Simulation summary

Task: estimate the r²SCAN result for RuAsP (#31).
Answer: volume 15.7 Å³/atom

Q: What does r²SCAN give for AuInO₂ (#12)?
A: The calculated density is 9.66 g cm⁻³ and the cohesive energy per atom is 4.04 eV atom⁻¹.

Task: estimate the GGA-PBEsol result for the Sc₂ON (001) surface (#141).
Answer: γ_surf 1.38 J m-2

Task: estimate the HSE06+D3 result for MgCdGe₂N₄ (#7).
Answer: calculated minimum direct energy gap 3.13 eV and calculated density 5.80 g cm⁻³